a-SiCN:H (39 at.% H, Si36N22C28H54), reaction Si-C + HBr → Si-Br + H-C of one molecule with one Si-C bond, at one 1.92 Å bond picked for a low transition state, with the attacked Si bonded to 2 N and 2 C, and the leaving C to 1 H and 3 Si at angles of 93°, 102° and 146° to the bond
functional: rev-vdW-DF2 on r²SCAN+rVV10 geometries
remark: not checked against measurements; the glass is a bond-switching model
energy of the molecule beside the bond before it reacts (relative to the free gas and the empty glass): -0.54 eV

beta-Si3N4 (P6_3/m, #176), substitutional Ti on the Si site, net spin 0 μB at charge 0 and 1 μB at charge -1
functional: r2SCAN meta-GGA
remark: such barriers missed their lab check, and real ones can be far lower
classical capture barrier from the configuration-coordinate curves (electron capture at charge 0): 0.51 eV
Marcus capture barrier (electron capture at charge 0): 0.40 eV
classical capture barrier from the configuration-coordinate curves (hole capture at charge -1): 2.26 eV
Marcus capture barrier (hole capture at charge -1): 2.14 eV

OH-terminated amorphous TiO2 (4.1 OH nm⁻²), bis(ethylcyclopentadienyl)ruthenium adsorbed on a full inhibitor layer of aniline (bound by aniline + OH* → C6H6N* + H2O; 2.7 per nm²), less one molecule per cell,, 1.46 nm² cell
functional: transition-state theory on optB88-vdW//r²SCAN+rVV10
remark: not checked against measurements; one patch of a glass that a learned potential made; with estimated vibrations
Arrhenius activation energy of molecular desorption (250 °C): 1.29 eV
log10 of the rate constant of molecular desorption in s⁻¹ (150 °C): 2.9
log10 of the rate constant of molecular desorption in s⁻¹ (250 °C): 5.9
log10 of the rate constant of molecular desorption in s⁻¹ (350 °C): 7.8

ion-pair production in the gas phase (e + TiOCl → TiCl⁺ + O⁻ + e)
functional: ωB97M-V//ωB97X-D3(BJ)
remark: not checked against measurements; unsure, as CCSD(T) disagrees
thermochemical threshold energy at 0 K: 12.32 eV

substrate-free Hf0.5Zr0.5O2 film 3 cation layers thick, cut parallel to the (-101) plane of the monoclinic P21/c crystal, Hf and Zr in alternate planes, bare
functional: one-shot HSE06 on r²SCAN+rVV10 orbitals and geometries
remark: not checked against measurements; the film left that phase as it relaxed, and what it became depends on the search; the k-mesh can miss a band edge
ionisation energy (mean of both faces): 7.92 eV
electron affinity (mean of both faces): 2.46 eV
calculated band gap (counting any surface states): 5.46 eV

InGaZnO4 in the amorphous state, one He atom, at one cell's lowest site, centred 2.27 Å from the nearest atom of the undisturbed glass, closest contact He to Ga 2.31 Å, at rest
functional: r²SCAN+rVV10
remark: a learned potential made the glass
Bader charge of He: -0.03 e
largest displacement of an atom of the glass: 0.08 Å
strain energy of the glass: 0.02 eV

W cluster with 3 atoms on Cu(111), lowest form found, unreacted with the surface
functional: r²SCAN+rVV10
remark: this method missed its lab check
binding energy per atom against isolated adatoms (positive if bound): 2.24 eV
energy to detach one atom as an isolated adatom: 3.77 eV
energy per atom relative to the bulk metal: 2.97 eV
binding energy per atom against free atoms (positive if bound): 5.38 eV

RuAl (Pm-3m, #221), freestanding 1.05 nm (110) film, 5 atomic layers, with 7.9 N atoms/nm² adsorbed in an ordered layer on the top face
functional: PBEsol on rescaled r²SCAN geometries
remark: not checked against measurements
adsorption energy per N atom (against ½ N2, negative if bound, without zero-point energy): -0.33 eV

Al2O3 in the amorphous state, reaction Al-O + H2S → Al-SH + H-O of one molecule with one Al-O bond, at one 1.77 Å bond picked for a low transition state, with the attacked Al bonded to 4 O, and the leaving O to 3 Al at angles of 91° and 138° to the bond
functional: transition-state theory on r²SCAN+rVV10
remark: not checked against measurements; a learned potential made the glass; other bonds change too; the search is unsure in glasses with a metal; the attacked bond doesn't fully break; no tunnelling or back reaction
log10 of the rate constant in s⁻¹ (once the molecule is beside the bond, 400 °C): 10.9
log10 of the rate per bond in s⁻¹ (in equilibrium with the gas at 1 bar, 400 °C): -2.1
log10 of the rate constant in s⁻¹ (once the molecule is beside the bond, 900 °C): 11.9
log10 of the rate per bond in s⁻¹ (in equilibrium with the gas at 1 bar, 900 °C): 0.9

CoSi (P2_13, #198), oxygen displaced off-center from the cobalt lattice site
functional: r2SCAN meta-GGA
remark: it's magnetic in only some functionals
relaxation volume (216-site supercell): 4.0 Å³
distance from the defect atom to the nearest Si atom: 1.71 Å
displacement of the O defect atom from the center of its site: 1.13 Å
Bader charge of the O defect atom: -1.66 e

gaseous MoO2I2, name: diiododioxomolybdenum
functional: ωB97X-D3(BJ)
zero-point energy: 0.229 eV
lowest harmonic wavenumber: 62 cm-1
highest harmonic wavenumber: 1103 cm-1

the reaction SiH2I2* → SiHI2* + H* on Si-terminated tetragonal MoSi2(112) precovered with 12.1 O per nm², 1.24 nm² cell
functional: rev-vdW-DF2
remark: this method missed its lab check on clean surfaces' barriers; the surface itself rearranges; the layer has a lower arrangement that the search missed; may include a further rebuilding of the surface
activation barrier from the adsorbed reactant: 1.07 eV
reverse activation barrier from the separately adsorbed products: 1.47 eV

wurtzite GaN (P63mc), Ir on Ga's site
functional: HSE06 hybrid DFT
highest stable charge: 2 e
lowest stable charge: -1 e

first transition state in the aqueous cleavage of the Si-H bond of Si(GeH3)2(SiH3)-H (a cluster model of SiGe) by OH⁻, 3 further explicit waters, etchant at 1 mol/L, associative path; at this point: Si-O forms
functional: B3LYP-D4/C-PCM
Si-H distance (bond to the leaving group): 1.482 Å
magnitude of the imaginary frequency: 113 cm-1
Si-O distance (forming bond): 2.392 Å
angle between the forming bond and the bond to the leaving group: 76 degrees

Pd 6-mer on Si(111) with a complete CH3 termination of one CH3 on every top Si atom, lowest form found, unreacted with the surface
functional: rev-vdW-DF2
remark: the same calculation in r2SCAN+rVV10 missed its lab check; may include a change of the surface itself; an atom lies within the surface; a much lower form may have been missed; rests on an intact structure that is metastable against reacting with the surface
energy to split into adsorbed clusters of 4 and 2 atoms: 2.40 eV

breithauptite (NiSb) (P6_3/mmc, #194)
functional: DFT (PBEsol)
remark: not checked against measurements
ballistic conductance per area (across the (0001) plane): 0.810 ×10¹⁵ S/m²
ballistic conductance per area (across the (10-10) plane): 0.800 ×10¹⁵ S/m²
ballistic conductance per area (across the (11-20) plane): 0.805 ×10¹⁵ S/m²
ballistic conductance per area (across the (10-11) plane): 0.776 ×10¹⁵ S/m²
ballistic conductance per area (mean over all planes): 0.782 ×10¹⁵ S/m²

freestanding (211)-oriented antipolar Pbca ZrO2 thin film with a thickness of 5 cation layers, indexed on a 10.1 × 5.3 × 5.1 Å cell, at +3% biaxial strain, bare
functional: PBEsol on r²SCAN+rVV10 geometries
remark: not checked against measurements
surface energy (mean of both faces, relative to the equally strained crystal): 1.20 J/m²
energy relative to the bulk monoclinic (P21/c) phase without strain: 476.7 meV per cation
energy of the equally strained crystal that it was cut from relative to the bulk monoclinic (P21/c) phase without strain: 115.9 meV per cation
magnitude of the difference between its faces' vacuum levels: 0.00 eV

hydrogen interstitial (H_i) in a-In-Ga-Zn-O with In:Ga:Zn = 2:1:2, 161-atom sample no. 7, Fermi level at the conduction band minimum, against ½H2
functional: HSE06 (relaxed in HSE06)
remark: a learned potential made the glass; the activation energy is too high, to judge by measurements
lowest formation energy plus long-range migration barrier (charge +1): 0.08 eV

initially bare C-type (bixbyite) In2O3(111) after HBr adsorption to a surface coverage of 6.8 per square nanometer, reaction HBr(g) → HBr(surface, split or whole), 1.78 nm² cell
functional: RPBE//r²SCAN+rVV10
remark: not checked against measurements; a rebuilt layer, which a real surface needn't reach
mean reaction energy (from zero up to this coverage): -1.17 eV
mean reaction energy (from 5.1 per nm² up to this coverage): -0.95 eV

a free-standing (100) film of 4 cation layers cut from rock salt (Fm-3m) ZnO, bare
functional: r²SCAN+rVV10
remark: not checked against measurements
spacing between cation layers 1 and 2 (counted from the surface, mean of both faces): 2.089 Å
spacing between cation layers 2 and 3 (counted from the surface, mean of both faces): 2.147 Å

reaction Hf(N(CH3)2)2(NH3)* → Hf(N(CH3)2)(NH3)* + N(CH3)2* on Hf/N-terminated HfN(100)
functional: rev-vdW-DF2
remark: this method missed its lab check; the program warned about an electronic state
activation barrier from the adsorbed reactant: 1.40 eV

gas-phase reaction Zr(NCO)(OMe)3 → Zr(OMe)3 + NCO
functional: a collision-limit estimate on ωB97M(2)//PBE0-D3(BJ)
remark: not checked against measurements
log10 of an upper bound on the high-pressure rate constant in s⁻¹ (200 °C): -36.7
log10 of an upper bound on the high-pressure rate constant in s⁻¹ (300 °C): -26.8
log10 of an upper bound on the high-pressure rate constant in s⁻¹ (400 °C): -19.9

SiO2 film on the Si(001) substrate, N on Si's site with added H (charge 0; 3.5 Å into the Si from the interface; nearest its centre are H at 1.1 Å, N at 1.1 Å and Si at 2.1 Å) in a stack
functional: PBEsol on HSE06 geometries
remark: atoms' shifts narrowly missed their lab check; one small model of the interface
initial-state Si 2p binding-energy shift caused by the defect (one atom 3.6 Å from the defect's centre): 0.13 eV
initial-state Si 2p binding-energy shift caused by the defect (one atom 3.7 Å from the defect's centre): -0.12 eV
initial-state Si 2p binding-energy shift caused by the defect (one atom 3.8 Å from the defect's centre, the 3rd highest in value of 3 sorts there): -0.09 eV
initial-state Si 2p binding-energy shift caused by the defect (one atom 3.8 Å from the defect's centre, the 2nd highest in value of 3 sorts there): 0.05 eV
initial-state Si 2p binding-energy shift caused by the defect (one atom 3.8 Å from the defect's centre, the highest in value of 3 sorts there): 0.11 eV
initial-state O 1s binding-energy shift caused by the defect (one atom 3.8 Å from the defect's centre): -0.13 eV

layered hexagonal (held flat) AlN with Gd on 33.3% of the cation sites, clamped to the wurtzite phase's (0001) plane at +2% biaxial strain, one quasi-random Al32Gd16N48 cell
functional: r2SCAN meta-GGA
remark: not checked against measurements
energy relative to the wurtzite film: 280.5 meV per formula unit